Compound & Space group & Method & Relative energy E$_{rel}$ (reference: P4/mmm structure) [meV/atom] \\
\hline
sodium bismuth sulfide & Fdd2 & DFT (PBE) & -76.79 \\